DFT results

| formula | symmetry | system | experiment | theory | remark | result |
|---|---|---|---|---|---|---|
| cubic TeO<sub>3</sub> | Im-3, No. 204 | - | TeO3 (R-3c): formation enthalpy -348 kJ/mol (298 K) | r²SCAN | - | heat of formation -0.9 eV/atom |
| tetragonal Re<sub>2</sub>Si<sub>3</sub> | I4/mmm, No. 139 | - | - | r²SCAN | - | shear modulus G 68.2 GPa; Young's modulus (Y) 189 GPa |
| Sc2CSe | R-3m | (10-14) surface | - | r²SCAN | - | surface formation energy 0.8 J/m^2 |
| monoclinic BiAl3Te6 | C2, monoclinic | - | - | r²SCAN+rVV10 | - | computed band gap E<sub>g</sub> 0.3 eV |
| monoclinic Mn<sub>2</sub>MoO<sub>6</sub> | C2/m, No. 12 | - | - | r²SCAN+U | - | heat of formation -1.8 eV/atom |
| monoclinic CuFe<sub>2</sub>GeC<sub>2</sub>O<sub>4</sub>F<sub>12</sub> | C2/c, No. 15 | - | - | r²SCAN+rVV10 | the magnetic order is undecided | maximum atomic magnetic moment μ<sub>max</sub> 3.99 μ_B; saturation magnetization 0.04 T; lowest energy among non-FM spin configurations, referenced to FM -78 meV per magnetic atom |
| Ba3(PO4)2 | R-3m | - | - | derived from diffusion Monte Carlo on cohesion (with LDA's fixed nodes) and from the RPA on formation and cohesion (on r²SCAN's orbitals) | - | cohesive-energy deficit in the random-phase approximation (RPA) 0.27 eV/atom |
| tetragonal LiMn<sub>2</sub>CuAs<sub>2</sub> | P-4m2, No. 115 | - | - | r²SCAN | - | heat of formation -0.5 eV/atom |
| triclinic NiMo<sub>6</sub>S<sub>8</sub> | P-1, No. 2 | - | - | r²SCAN | - | theoretical density 5.53 g cm⁻³; E<sub>compound</sub> − E<sub>competing</sub> phases 82 meV/atom; atomization energy per atom 4.84 eV/atom; Fermi-level density of states 0.58 per eV per atom |
| La2YFe4Rh2Si6 | I4/mmm | double counting: fixed, bands: pbesol, kelvin: 600 | - | PBEsol+DMFT at 600 K with a fixed double counting | - | magnetic-ion PDOS normalized to the total DOS at the poorer DMFT gap edge (0 when the gap is absent or determined by a wide band) 0.00 % |
| tetragonal BaMgTiTe<sub>4</sub> | I-4, No. 82 | - | - | r²SCAN | - | heat of formation -1.1 eV/atom |
| triclinic CaLaThB<sub>3</sub>N<sub>6</sub> | P-1, No. 2 | - | - | r²SCAN+rVV10 | - | heat of formation -1.6 eV/atom |
| monoclinic BaSrCu<sub>2</sub>S<sub>3</sub> | P2<sub>1</sub>, No. 4 | - | - | r²SCAN | - | theoretical density 4.77 g cm⁻³; E<sub>compound</sub> − E<sub>competing</sub> phases 37 meV/atom; atomization energy per atom 4.40 eV/atom |
| orthorhombic Sr<sub>4</sub>HfTiO<sub>8</sub> | Cmmm, No. 65 | - | - | the RPA on formation and cohesion (on r²SCAN's orbitals) | - | RPA atomization energy per atom 6.01 eV/atom |
| In2B3 | P21/m | - | - | r²SCAN | - | cell volume per atom 15 Å3/atom |
| tetragonal Ti<sub>2</sub>O<sub>3</sub>(SO<sub>4</sub>) | I4/mcm, No. 140 | - | - | r²SCAN+rVV10 | - | cell volume per atom 11 Å3/atom |
| tetragonal Nb<sub>2</sub>CoC<sub>2</sub> | I4/mmm, No. 139 | - | - | r²SCAN | - | heat of formation -0.5 eV/atom |
| tetragonal Hf<sub>2</sub>Ti<sub>2</sub>Pd | I4/mmm, No. 139 | compare: mixture | - | PBEsol against the same mixture relaxed again | - | E(compound) − E(competing-phase mixture) in PBEsol 38 meV/atom |
| Mg4HfN4 | R-3m | - | - | r²SCAN | - | cell volume per atom 12 Å3/atom |
| triclinic CuSn<sub>2</sub>O<sub>3</sub> | P-1, No. 2 | - | - | r²SCAN+rVV10 | - | cell volume per atom 15 Å3/atom |
| hexagonal Hf<sub>5</sub>C<sub>2</sub> | P6<sub>3</sub>/mmc, No. 194 | - | - | r²SCAN | - | cell volume per atom 17 Å3/atom |
| Rh2RuTe6 | P-31m | - | - | r²SCAN+rVV10 | - | cell volume per atom 24 Å3/atom |
| BiCuInSe4 | P21/m | - | - | r²SCAN+rVV10 | - | heat of formation -0.4 eV/atom |
| orthorhombic CuRuO<sub>4</sub> | Cmmm, No. 65 | - | - | r²SCAN+rVV10 | - | maximum atomic magnetic moment μ<sub>max</sub> 0.65 μ_B; saturation magnetization 0.00 T; unsigned degree of spin polarisation at E<sub>F</sub> 0.00 %; lowest energy among non-FM spin configurations, referenced to FM -34 meV per magnetic atom |